DFT results

Q: What does PBEsol give for In5GaAs2Sb4 (space group C2)?
A: The lowest q = 0 optical phonon frequency ν_opt (minus sign if imaginary) is 38.80 1/cm.

Task: estimate the PBEsol result for TiTaNbRh (space group F-43m).
Answer: lowest q = 0 optical phonon frequency ν_opt (minus sign if imaginary) 170.5 1/cm

Task: estimate the r2SCAN result for RhCo (space group I41/amd) (remark: doubtful).
Answer: lowest q = 0 optical phonon frequency ν_opt (minus sign if imaginary) 147.6 1/cm

Q: What does PET-OMAD-S (machine-learned potential) give for Sc5Ag4In (space group P4/mmm)?
A: The lowest q = 0 optical phonon frequency ν_opt (minus sign if imaginary) is 51.50 1/cm.

Task: estimate the MACE-MPA-0+D3(BJ) (machine-learned potential) result for In5GaSe3S3 (space group Cm).
Answer: lowest q = 0 optical phonon frequency ν_opt (minus sign if imaginary) 48.55 1/cm

Q: What does PBEsol give for Ta2Mo3 (space group R-3m)?
A: The lowest q = 0 optical phonon frequency ν_opt (minus sign if imaginary) is 154.8 1/cm.

Q: What does PET-OMat-S (machine-learned potential) give for Nb5Cr4Fe (space group P4/mmm)?
A: The lowest q = 0 optical phonon frequency ν_opt (minus sign if imaginary) is 43.34 1/cm.

Q: What does EAM (force field) give for ZrTa2 (space group P63/mmc)?
A: The lowest q = 0 optical phonon frequency ν_opt (minus sign if imaginary) is 47.56 1/cm.